Hf2SiN (P63/mmc) was studied in BEEF-vdW, where its DOS within ~0.2 eV of E_F equals 0.346 states/eV per atom. Within LDA, ZnSn4Se5 (I4) (constrained to the CdSn4Se5 lattice) is found to have a calculated E_gap of 0.00 eV. Within r2SCAN, SrCu2Al3 (P6/mmm) (constrained to the SrAg2Al3 lattice) is found to have a resistivity ρ at 300 K of 15.6 μΩ-cm. TaNb3C2N2 (P3m1) was studied in SevenNet-0 (machine-learned potential), where its lowest zone-center optical phonon frequency (negative if imaginary) equals 73.35 1/cm. Within HSE06, BaAuSn (P63/mmc) (ε_biax = +0.75% in the (11-20) plane) (remark: without LO-TO splitting) is found to have a maximum zone-center phonon frequency (no LO-TO splitting) of 148 1/cm. Li2TeF6 (P-31m) was studied in TASK (remark: doubtful), where its m_e* equals 2.12 m_e. Within PBEsol, Y3LuNi4Sb4 (P-43m) is found to have a shear sound speed (polycrystalline) of 2.836 km s⁻¹ and a Debye temperature Θ_D from the average sound velocity of 343.2 K. LaBi2Sb (C2/m) was studied in PBEsol, where its volume per atom equals 29.1 A^3/atom. IrPdNi2Ge2 (P4mm) was studied in r2SCAN, where its density equals 11.73 g/cm^3, its mean nearest-neighbour (NN) spacing equals 2.392 angstrom, its cell parameter a equals 3.580 angstrom, its lattice parameter c equals 6.200 angstrom and its mean bond length between the Ir site and its 13 nearest neighbours equals 2.817 angstrom. Cd2SnGeAs4 (I-42m) was studied in PBEsol, where its lowest zone-center optical phonon frequency (negative if imaginary) equals 42.06 1/cm, its direction-averaged lattice contribution to the thermal conductivity at 300 K equals 5.609 W/mK, its lattice thermal conductivity perpendicular to the c axis at 300 K equals 6.137 W/mK, its phonon thermal conductivity along the c-axis at 300 K equals 4.554 W/mK and its Tr(κ_L)/3 at 300 K with zero isotopic mass variance equals 5.704 W/mK. W2IrNi (Pmm2) (-1.5% uniaxial strain along [100]) was studied in PET-OMat-S (machine-learned potential), where its total energy per atom referenced to zero strain equals 4.071 meV per atom and its uniaxial stress σ (positive in tension) equals -6.219 GPa. MnCN2 (P-6m2) was studied in optPBE-vdW, where its maximum local spin moment equals 4.348 μB. Within HSE06, InGaSb2O8 (P-1) is found to have a harmonic mean of the directional hole effective masses of 1.427 m_e, a Voigt–Reuss–Hill shear modulus of 100.6 GPa, a modulus of elasticity (Hill average) of 258.2 GPa, a maximum zone-centre phonon frequency ω_max of the modelled cell of 805.1 1/cm, an alloy formation enthalpy from the P21/c parent compounds GaSbO4 and InSbO4 of 14.73 meV per atom and a Poisson's ratio ν_H in the Hill approximation of 0.283. Ag2ZnIn (I-4m2) was studied in PBEsol, where its Debye temperature Θ_D from the average sound velocity equals 189.8 K. CuP (Cmcm) was studied in PET-OMAD-S (machine-learned potential), where its volume per atom equals 14.6 A^3/atom. Within SevenNet-l3i5 (machine-learned potential), Cu2MnGeS2Te2 (Fmm2) is found to have a volume per atom of 23.4 A^3/atom.